First-principles data

hybrid DFT (HSE06) predicts that Al5As3P2 (R3m) has a formation energy per atom of -0.66 eV/atom.